Computed values

1. H interstitial near the interface between HfO₂ and In-terminated InP(001), 0.5 Å into the amorphous HfO2 from interface 2, the lower cation-terminated (001) face of InP against HfO2, bonded to 1 H at charge +1, bonded to 1 Hf + 1 In at charge -1: HISS (remark: one site in one model; a metastable level in HSE06; the defect moves or rebonds away from this site; a charge may be bound only by the small cell; the same calculation in HSE06 missed its lab check) Fermi level position above the InP VBM where the stable charge state changes between 0 and -1 1.68 eV
2. Ga-on-As substitution close to the interface of a pseudomorphic In₀.₅Ga₀.₅As layer on InP(001), d_int = 1.0 Å in In₀.₅Ga₀.₅As (interface #1), 1NN shell: 1 Ga, 3 In: HSE06 hybrid DFT (remark: one site in one model; one charge is only metastable; not converged with the cell's size; this method missed its lab check) Fermi level position above the InP VBM where the stable charge state changes between +1 and 0 0.37 eV, E_CBM(InP) − ε(+1/0) 0.95 eV